Computed values

Q: What does DFT-LDA give for a neutral C interstitial (C$_{\mathrm{i}}$) in tetragonal Pd$_3$Cu (space group I4/mmm, tetragonal) (32-atom simulation cell) (remark: doubtful)?
A: The average DOS within approximately ±0.4 eV of the Fermi level is 0.856 states/eV per atom.

Task: estimate the DFT-LDA result for trigonal Hf$_3$SSe$_2$Te$_3$ (space group P3m1, trigonal).
Answer: average DOS within approximately ±0.4 eV of the Fermi level 0.243 states/eV per atom